bare Ir(111) substrate, ordered monolayer of the alkyne C20H38 (R-C≡CH → RCC* + ½ H2, R = octadecyl), 3.93 × 10¹⁴ molecules/cm², 1 per cell / r2SCAN+rVV10 on rev-vdW-DF2 geometries (remark: not checked against measurements; a thicker slab probably binds a little more strongly) / grafting energy per molecule from the vapour onto the ungrafted surface (favourable when negative): -3.50 eV
a free-standing (-111) film of 6 cation layers cut from monoclinic (P21/c) ZrO2, with 2 H2O taken up on each face, doped with 1 Ge for Zr per 44 Å² cell, dopants in the second cation layer / r2SCAN+rVV10 (remark: not checked against measurements; sensitive to the arrangement of H) / change in vacuum-level discontinuity on dopant incorporation (surface near the dopants minus remote surface): 0.01 eV
hydroxyl-covered α-Al$_2$O$_3$(1$\bar{1}$02) bearing 4.1 bridging and 4.1 terminal OH per nm², Cl atom (bonded to Al of the surface; accepting 2 H bonds from O) of reacted SiMe3Cl (split into C3H9Si (on O) and Cl (on Al)), coverage = 0.82/nm2 / r2SCAN ΔSCF on r2SCAN+rVV10 geometries (remark: not checked against measurements; other products may be lower) / core-level shift (CLS) of Cl 2p3/2 with respect to Cl bound to Si in the free chlorotrimethylsilane molecule: -1.69 eV / initial-state part of the Cl 2p3/2 shift (relative to Cl bonded to Si in gaseous SiMe3Cl): -0.58 eV / final-state (screening) part of the Cl 2p3/2 shift (relative to Cl bonded to Si in gaseous SiMe3Cl): -1.11 eV
TaN (space group P-62m), Ti migration by the interstitial mechanism / RPBE on r2SCAN geometries (remark: not checked against measurements) / energy barrier for migration parallel to [001]: 0.98 eV / migration energy for three-dimensional diffusion: 1.05 eV
β-Si$_3$N$_4$(0001) facet functionalized with F at 6.0/nm² and NH at 6.0/nm², top Si atom (originally bonded to 3 N and 1 F) carrying 1 CF3COO (the surface has 1 F fewer), A = 1.50 nm² per surface cell / r2SCAN+rVV10 / Bader charge of the Si atom: 3.25 e / sum of the Bader charges of the ligands: -0.88 e / displacement of the Si atom toward the vacuum: -0.02 Å / minimum bond length of the Si atom to the surface: 1.69 Å / N$_b$(Si–surface), remaining: 3
barium and niobium co-doped tetragonal-phase Hf$_{0.5}$Zr$_{0.5}$O$_2$ (P42/nmc), at 6.25% and 12.5% of cation sites, respectively, zero stress, one Hf$_{13}$Zr$_{13}$Nb$_4$Ba$_2$O$_{64}$ special quasirandom structure (SQS) / r2SCAN+rVV10 (remark: the tetragonal cell is distorted, and is tetragonal only on average) / mean net Bader charge of Nb: 2.85 e / mean net Bader charge of Hf: 2.73 e / mean net Bader charge of Zr: 2.69 e / mean net Bader charge of Ba: 1.56 e / mean net Bader charge of O: -1.33 e
hydrogen-passivated Si$_{0.5}$Ge$_{0.5}$(100)-2×1 surface (one H on each dimer atom), Zr atom (in C9H17N2Zr; bonded to 2 N and 5 C, and to Si of the surface) of the adsorbed product of the step Si-H* + ZrCp(NMe2)3 → Si-Zr(C5H5)(NMe2)2* + HNMe2, coverage = 0.82/nm2 / r2SCAN+rVV10 (remark: one random arrangement of the alloy; the product may have lower forms) / d$_{min}$(Zr–N): 2.01 Å / longest Zr-N bond distance: 2.04 Å / d$_{min}$(Zr–C): 2.50 Å / longest Zr-C bond distance: 2.57 Å / bond length between adsorbate Zr and surface Si: 2.85 Å / z − z(top heavy atom of the adsorbate-free surface): 2.9 Å
short-circuit capacitor model of (001) ZrO$_2$ in the monoclinic P21/c structure, contacted on both sides by RuO$_2$(100) with O termination, 8 cation planes thick, clamped to the polar phase's lattice, twofold axis a along the polar phase's long axis, rutile RuO2 strained to fit the film, abrupt single-domain model / LDA on r2SCAN+rVV10 geometries (remark: not checked against measurements; an electrode reconstructed) / magnitude of the out-of-plane electric field in the film: 0.0 MV/cm